| compound | system | functional | remark | ¹⁷O quadrupolar coupling constant C_Q [MHz] |
|---|---|---|---|---|
| amorphous InGaZnO4 | O atom (bonded to 1 In, 1 Ga and 1 Zn; 2.65 Å from the defect) at interstitial H (charge -1; as H on metal; nearest metals Ga at 1.8 Å, In at 2.0 Å, Zn at 2.3 Å, Ga at 2.9 Å and In at 3.2 Å) | HSE06 on r²SCAN geometries | such values missed their lab check; a learned potential made the glass; usually not the lowest form at this charge; includes a lasting rearrangement of the glass | 5.68 |